Relaxed structures from a DFT study of these cases:
- a regular C-C bond with added NH near the interface of SiO2 on the polar faces of 4H-SiC (model 4)
- a regular C-C bond near the interface of SiO2 on the polar faces of 4H-SiC (model 4)

They can include metastable forms and reference structures, such as a clean host or a free molecule. Learned potentials proposed many of the starting structures, and made any amorphous part.

A periodic cell (C92H9NO62Si118, charge +1, net moment 1 μB), relaxed in HSE06:
282
Lattice="11.0972 0 0 -0.4268 11.089 0 -0.2095 -0.4619 25.8273" pbc="T T T"
C 10.212 9.216 0.565
C 1.643 0.396 0.729
C 9.735 1.127 0.732
C 6.708 1.922 0.701
C 0.759 3.334 0.726
C 8.882 4.127 0.659
C 7.173 9.964 0.681
C 3.767 2.578 0.847
C 5.919 4.717 0.819
C 2.943 5.538 0.795
C -0.044 6.285 0.778
C 8.044 7.034 0.806
C 5.067 7.74 0.843
C 2.183 8.567 0.775
C 4.178 10.669 0.762
Si 6.315 0.154 1.265
Si 8.448 2.377 1.308
Si 1.679 6.795 1.32
Si 9.768 7.525 1.322
Si 0.802 9.749 1.322
Si 8.916 10.461 1.262
Si 3.347 0.844 1.391
Si 0.348 1.612 1.357
Si 2.476 3.821 1.369
Si 10.591 4.574 1.352
Si 7.623 5.308 1.387
Si 4.643 6.008 1.375
Si 6.769 8.243 1.393
Si 5.443 3.06 1.531
Si 3.84 8.975 1.532
C 6.35 0.132 3.204
C 0.362 1.603 3.245
C 8.469 2.354 3.221
C 10.601 4.562 3.246
C 1.662 6.796 3.232
C 9.763 7.53 3.229
C 0.793 9.73 3.225
C 8.91 10.464 3.188
C 3.354 0.85 3.28
C 2.489 3.817 3.268
C 7.622 5.298 3.275
C 4.655 6.021 3.276
C 6.775 8.261 3.277
C 5.476 3.063 3.364
C 3.809 8.991 3.365
Si 9.748 1.107 3.842
Si 1.64 0.367 3.87
Si 6.779 1.836 3.89
Si 3.757 2.578 3.916
Si 0.781 3.329 3.873
Si 8.902 4.066 3.876
Si 5.924 4.802 3.917
Si 2.931 5.547 3.869
Si -0.055 6.296 3.85
Si 8.06 7.029 3.877
Si 5.086 7.746 3.919
Si 2.074 8.504 3.889
Si 10.182 9.244 3.853
Si 7.202 9.99 3.851
Si 4.23 10.732 3.9
C 9.75 1.105 5.745
C -0.061 6.289 5.745
C 10.182 9.249 5.749
C 1.644 0.371 5.761
C 6.778 1.839 5.782
C 3.773 2.582 5.793
C 0.783 3.325 5.76
C 8.902 4.06 5.765
C 5.923 4.802 5.793
C 2.928 5.548 5.758
C 8.053 7.023 5.768
C 5.075 7.757 5.793
C 2.07 8.509 5.771
C 7.201 9.988 5.753
C 4.224 10.73 5.785
Si 8.055 0.612 6.402
Si 5.068 1.358 6.416
Si 2.063 2.1 6.394
Si 10.176 2.827 6.389
Si 7.202 3.566 6.408
Si 4.207 4.312 6.39
Si 1.216 5.053 6.369
Si 9.332 5.786 6.381
Si 6.347 6.525 6.409
Si 3.356 7.274 6.386
Si 0.361 8.014 6.382
Si 8.477 8.753 6.382
Si 5.501 9.49 6.403
Si 2.507 10.236 6.39
Si 10.607 10.972 6.381
C -0.056 -0.109 8.282
C 8.054 0.61 8.303
C 5.068 1.355 8.319
C 2.067 2.111 8.284
C 10.172 2.824 8.293
C 7.201 3.564 8.309
C 4.209 4.309 8.275
C 1.215 5.053 8.254
C 9.325 5.783 8.275
C 6.333 6.521 8.299
C 3.355 7.276 8.273
C 0.362 8.015 8.278
C 8.475 8.749 8.28
C 5.501 9.489 8.306
C 2.511 10.239 8.284
Si 1.659 0.39 8.89
Si 9.753 1.1 8.929
Si 6.78 1.842 8.933
Si 3.776 2.594 8.899
Si 0.776 3.341 8.893
Si 8.909 4.064 8.923
Si 5.91 4.79 8.907
Si 2.926 5.543 8.86
Si -0.063 6.277 8.874
Si 8.041 7.016 8.884
Si 5.058 7.763 8.91
Si 2.078 8.511 8.882
Si 10.182 9.257 8.888
Si 7.21 9.978 8.927
Si 4.217 10.712 8.929
C 2.925 5.54 10.723
C 1.675 0.408 10.776
C 9.752 1.093 10.843
C 6.783 1.836 10.839
C 3.772 2.597 10.797
C 0.76 3.351 10.783
C 8.907 4.068 10.833
C 5.898 4.774 10.806
C -0.061 6.28 10.75
C 8.033 7.01 10.758
C 5.055 7.759 10.81
C 2.078 8.514 10.763
C 10.192 9.265 10.772
C 7.217 9.974 10.833
C 4.224 10.703 10.843
Si 1.653 6.774 11.333
Si 9.755 7.522 11.316
Si 3.392 0.882 11.417
Si 0.37 1.623 11.399
Si 5.47 3.039 11.431
Si 2.469 3.836 11.375
Si 7.599 5.287 11.409
Si 4.61 6.021 11.381
Si 6.776 8.247 11.418
Si 0.814 9.772 11.359
Si 6.369 0.106 11.468
Si 8.493 2.346 11.475
Si 10.603 4.599 11.478
Si 3.76 8.968 11.464
Si 8.919 10.446 11.504
C 9.738 7.534 13.133
C 2.294 3.981 13.213
C 1.663 6.781 13.174
C 0.859 9.855 13.211
C 0.375 1.639 13.264
C 7.534 5.267 13.297
C 4.582 6.002 13.256
C 6.781 8.23 13.311
C 6.388 0.089 13.379
C 3.502 0.967 13.354
C 8.512 2.353 13.404
C 5.386 2.928 13.37
C 3.742 8.93 13.439
C 10.573 4.657 13.485
C 8.934 10.411 13.532
Si 8.098 7.008 13.812
Si 1.694 0.462 13.871
C 4.2 2.177 13.949
Si 5.799 4.761 13.898
Si 2.879 5.577 13.876
Si -0.019 6.515 13.921
Si 5.1 7.675 13.912
Si 1.887 8.467 13.929
Si 10.352 9.123 13.925
Si 9.814 1.092 13.983
Si 6.845 1.799 14.014
Si 0.74 3.348 13.963
Si 8.835 4.128 14.015
Si 4.259 10.643 13.964
Si 7.167 9.906 14.061
C 0.372 8.041 15.142
N 3.941 2.409 15.207
O 8.445 6.963 15.419
O 1.582 0.574 15.524
O 5.603 4.862 15.528
O 2.81 5.495 15.504
O 5.378 7.47 15.524
O 10.079 1.162 15.618
O 6.967 1.91 15.64
O 0.799 3.076 15.604
O 8.588 4.342 15.641
O 4.269 10.592 15.602
H 3.265 1.84 15.7
H 4.455 3.108 15.731
O 6.784 9.831 15.687
Si 0.451 1.582 16.18
H 0.351 8.099 16.224
Si 8.458 5.739 16.485
Si 5.596 6.192 16.505
Si 5.472 10.166 16.621
Si 2.894 5.51 17.116
Si 6.759 1.82 17.245
O 7.034 6.002 17.268
O 9.78 5.738 17.395
O 6.254 0.337 17.549
O 1.436 6.072 17.545
O 4.298 6.281 17.473
O 5.552 2.843 17.576
O 0.56 1.483 17.759
O 3.251 4.091 17.821
O 4.885 9.172 17.772
O 8.035 1.994 18.224
Si -0.034 6.209 18.243
O -0.346 7.771 18.549
Si 4.493 3.429 18.652
O 10.511 10.389 19.113
Si 0.245 0.878 19.227
Si 4.58 9.608 19.324
O 3.942 -0.266 19.451
O 3.75 2.283 19.455
O 0.026 5.253 19.562
Si -0.02 8.955 19.604
O 5.41 4.316 19.66
O 1.579 9.005 19.749
O 10.123 1.768 19.823
Si 8.505 1.958 19.797
O 5.954 9.994 20.018
O 1.601 0.943 20.104
Si 3.217 0.971 20.189
O 2.232 6.469 20.232
O 4.015 8.358 20.188
O 7.923 3.372 20.374
Si 2.515 8.019 20.625
O 7.947 0.758 20.739
Si 1.063 5.465 20.771
Si 6.451 3.897 20.852
O 8.251 9.284 20.948
O 10.564 8.492 21.064
Si 7.058 10.342 21.103
O 1.782 4.162 21.41
O 5.803 2.612 21.577
O 3.661 1.099 21.747
O 8.573 6.761 21.735
Si 9.154 8.267 21.803
O 6.556 5.15 21.857
O 0.376 6.193 22.038
O 2.134 8.211 22.2
Si 4.578 2.184 22.516
O 6.54 10.068 22.615
Si 7.487 6.114 22.754
O 3.787 3.533 22.921
Si 2.433 4.374 22.9
Si 1.379 7.029 23.031
O 2.594 5.953 23.298
O 6.629 7.381 23.378
O 9.203 8.573 23.405
Si 6.238 8.944 23.748
O 5.205 1.577 23.885
O 8.223 5.18 23.896
O 4.634 9.036 23.974
O 0.973 1.429 24.131
O 7.655 2.558 24.07
O 10.122 3.278 24.111
O 1.488 3.909 24.095
O -0.013 10.062 24.093
O 2.968 -0.337 24.168
O 0.335 7.474 24.183
Si 10.379 8.685 24.524
Si 8.65 3.743 24.593
Si 1.47 0.01 24.701
Si 0.469 2.85 24.707
Si 6.27 2.291 24.877
Si 3.462 9.63 24.9
O 7.03 9.45 25.069
O 5.743 3.844 25.246
O 2.45 8.339 25.233
H 9.535 0.679 25.461
H 2.765 5.084 25.532
H -0.255 5.812 25.511
H 7.796 6.566 25.543
H 3.627 2.125 25.582
H 4.796 7.288 25.579

A periodic cell (C92H9NO62Si118), relaxed in HSE06:
282
Lattice="11.0972 0 0 -0.4268 11.089 0 -0.2095 -0.4619 25.8273" pbc="T T T"
C 10.214 9.21 0.566
C 1.644 0.391 0.73
C 9.736 1.122 0.733
C 6.709 1.917 0.701
C 0.761 3.328 0.726
C 8.883 4.12 0.662
C 7.174 9.96 0.684
C 3.768 2.572 0.847
C 5.921 4.713 0.82
C 2.944 5.532 0.795
C -0.043 6.28 0.778
C 8.045 7.029 0.808
C 5.069 7.734 0.844
C 2.184 8.561 0.775
C 4.179 10.663 0.762
Si 6.316 0.149 1.269
Si 8.449 2.371 1.31
Si 1.681 6.789 1.323
Si 9.769 7.519 1.325
Si 0.804 9.743 1.325
Si 8.918 10.456 1.267
Si 3.348 0.839 1.393
Si 0.349 1.606 1.359
Si 2.478 3.815 1.371
Si 10.593 4.569 1.355
Si 7.625 5.302 1.391
Si 4.644 6.003 1.378
Si 6.77 8.238 1.397
Si 5.444 3.055 1.533
Si 3.84 8.969 1.533
C 6.351 0.127 3.204
C 0.363 1.597 3.245
C 8.47 2.349 3.221
C 10.602 4.557 3.247
C 1.663 6.79 3.232
C 9.764 7.523 3.229
C 0.794 9.723 3.226
C 8.911 10.459 3.189
C 3.354 0.844 3.278
C 2.49 3.811 3.267
C 7.624 5.292 3.276
C 4.656 6.015 3.276
C 6.776 8.256 3.278
C 5.477 3.058 3.364
C 3.809 8.985 3.364
Si 9.749 1.103 3.846
Si 1.641 0.361 3.874
Si 6.78 1.831 3.893
Si 3.758 2.572 3.919
Si 0.782 3.323 3.877
Si 8.904 4.06 3.882
Si 5.925 4.797 3.921
Si 2.932 5.541 3.873
Si -0.053 6.29 3.855
Si 8.062 7.024 3.881
Si 5.086 7.74 3.923
Si 2.075 8.498 3.893
Si 10.183 9.238 3.857
Si 7.203 9.985 3.855
Si 4.23 10.726 3.903
C 9.75 1.102 5.745
C -0.059 6.282 5.746
C 10.181 9.242 5.747
C 1.644 0.364 5.76
C 6.78 1.835 5.779
C 3.774 2.576 5.79
C 0.785 3.319 5.759
C 8.905 4.054 5.767
C 5.926 4.798 5.792
C 2.929 5.541 5.757
C 8.055 7.019 5.767
C 5.074 7.753 5.793
C 2.07 8.501 5.771
C 7.2 9.984 5.751
C 4.223 10.723 5.781
Si 8.055 0.608 6.407
Si 5.07 1.351 6.416
Si 2.064 2.094 6.397
Si 10.181 2.822 6.399
Si 7.205 3.561 6.413
Si 4.209 4.307 6.393
Si 1.219 5.046 6.378
Si 9.333 5.782 6.387
Si 6.348 6.522 6.412
Si 3.357 7.264 6.395
Si 0.361 8.008 6.387
Si 8.475 8.749 6.386
Si 5.5 9.486 6.408
Si 2.507 10.228 6.394
Si 10.605 10.966 6.384
C -0.063 -0.116 8.275
C 8.051 0.61 8.302
C 5.071 1.346 8.307
C 2.069 2.103 8.279
C 10.182 2.821 8.302
C 7.206 3.562 8.307
C 4.214 4.301 8.27
C 1.22 5.044 8.26
C 9.326 5.78 8.276
C 6.335 6.522 8.292
C 3.356 7.262 8.279
C 0.36 8.009 8.278
C 8.47 8.749 8.278
C 5.497 9.487 8.305
C 2.508 10.229 8.282
Si 1.651 0.38 8.887
Si 9.75 1.095 8.937
Si 6.776 1.84 8.94
Si 3.783 2.582 8.894
Si 0.79 3.334 8.916
Si 8.915 4.059 8.932
Si 5.914 4.792 8.907
Si 2.931 5.525 8.879
Si -0.06 6.27 8.882
Si 8.04 7.016 8.888
Si 5.058 7.761 8.916
Si 2.078 8.499 8.889
Si 10.176 9.253 8.89
Si 7.204 9.98 8.937
Si 4.212 10.71 8.937
C 2.934 5.509 10.745
C 1.656 0.393 10.754
C 9.741 1.091 10.842
C 6.776 1.843 10.835
C 3.787 2.576 10.762
C 0.79 3.341 10.812
C 8.919 4.065 10.834
C 5.908 4.787 10.787
C -0.055 6.269 10.751
C 8.032 7.015 10.755
C 5.053 7.764 10.807
C 2.076 8.494 10.762
C 10.179 9.258 10.766
C 7.203 9.984 10.839
C 4.209 10.703 10.841
Si 1.663 6.747 11.344
Si 9.758 7.513 11.316
Si 0.805 9.755 11.347
Si 3.361 0.878 11.42
Si 0.361 1.607 11.403
Si 5.467 3.06 11.431
Si 2.522 3.784 11.422
Si 7.61 5.289 11.406
Si 4.621 6.027 11.386
Si 6.771 8.255 11.425
Si 6.345 0.122 11.485
Si 8.479 2.346 11.486
Si 10.624 4.584 11.49
Si 3.754 8.973 11.472
Si 8.908 10.445 11.514
C 9.751 7.512 13.13
C 1.699 6.692 13.183
C 0.846 9.806 13.187
C 3.4 1.026 13.327
C 0.341 1.613 13.259
C 5.315 3.013 13.336
C 2.64 3.656 13.328
C 7.572 5.278 13.287
C 4.599 6.031 13.254
C 6.777 8.248 13.314
C 6.342 0.125 13.39
C 8.459 2.36 13.405
C 3.728 8.969 13.431
C 10.652 4.612 13.487
C 8.917 10.41 13.534
Si 1.66 0.425 13.847
C 3.816 2.535 13.809
Si 8.101 7.019 13.807
Si 5.818 4.782 13.868
Si 2.933 5.457 13.865
Si 0.003 6.482 13.917
Si 5.083 7.711 13.912
Si 1.901 8.425 13.906
Si 10.35 9.105 13.923
Si 9.769 1.106 13.983
Si 6.725 1.866 14.021
Si 0.856 3.285 13.951
Si 8.868 4.116 14.009
Si 4.18 10.744 13.971
Si 7.132 9.94 14.065
C 0.384 8.015 15.128
N 3.963 2.405 15.224
O 8.441 6.988 15.416
O 1.485 0.465 15.499
O 5.655 4.91 15.503
O 2.816 5.451 15.501
O 5.365 7.508 15.528
O 10.03 1.191 15.618
O 6.981 1.944 15.643
O 0.84 3.018 15.598
O 8.622 4.366 15.633
O 4.213 10.545 15.601
H 3.137 2.068 15.693
H 4.296 3.244 15.67
O 6.762 9.869 15.695
Si 0.43 1.534 16.157
H 0.39 8.074 16.209
Si 8.464 5.758 16.474
Si 5.613 6.218 16.486
Si 5.428 10.189 16.607
Si 2.904 5.509 17.109
Si 6.726 1.844 17.229
O 7.046 6.032 17.27
O 9.784 5.762 17.395
O 6.166 0.377 17.533
O 1.45 6.098 17.534
O 4.311 6.278 17.455
O 5.597 2.924 17.622
O 0.545 1.453 17.743
O 4.888 9.183 17.781
O 3.228 4.118 17.879
O 8.017 1.949 18.22
Si -0.02 6.221 18.228
O -0.337 7.778 18.563
Si 4.494 3.456 18.666
O 10.506 10.391 19.142
Si 0.239 0.884 19.219
Si 4.581 9.624 19.322
O 3.929 -0.267 19.467
O 3.776 2.284 19.46
O 0.048 5.259 19.548
Si -0.017 8.96 19.616
O 5.375 4.346 19.712
O 10.117 1.778 19.813
Si 8.495 1.951 19.78
O 1.582 9.011 19.768
O 5.949 10.023 20.024
O 1.596 0.966 20.096
Si 3.214 0.983 20.183
O 2.252 6.476 20.239
O 4.027 8.373 20.199
O 7.906 3.368 20.356
Si 2.529 8.027 20.63
O 7.967 0.759 20.759
Si 1.08 5.469 20.758
Si 6.444 3.896 20.858
O 8.238 9.269 20.951
O 10.564 8.497 21.079
Si 7.06 10.347 21.106
O 1.793 4.166 21.406
O 5.811 2.607 21.592
O 8.583 6.755 21.747
O 3.647 1.109 21.751
Si 9.153 8.266 21.807
O 6.569 5.137 21.879
O 0.386 6.191 22.028
O 2.144 8.211 22.208
Si 4.575 2.183 22.517
O 6.544 10.066 22.621
Si 7.497 6.108 22.764
O 3.79 3.535 22.931
Si 2.435 4.374 22.898
Si 1.381 7.027 23.027
O 2.593 5.95 23.306
O 6.636 7.376 23.385
O 9.198 8.576 23.41
Si 6.242 8.94 23.75
O 5.2 1.574 23.89
O 8.235 5.178 23.909
O 4.638 9.029 23.976
O 0.978 1.424 24.133
O 7.654 2.555 24.073
O 10.122 3.265 24.114
O 1.484 3.905 24.088
O -0.011 10.058 24.095
O 2.97 -0.344 24.169
O 0.332 7.469 24.178
Si 10.379 8.681 24.525
Si 8.652 3.737 24.598
Si 1.473 0.003 24.703
Si 0.471 2.844 24.707
Si 6.269 2.287 24.877
Si 3.464 9.623 24.901
O 7.032 9.448 25.072
O 5.745 3.841 25.247
O 2.449 8.333 25.232
H 9.535 0.673 25.462
H 2.766 5.079 25.532
H -0.253 5.806 25.511
H 7.796 6.561 25.546
H 3.628 2.119 25.582
H 4.798 7.282 25.58
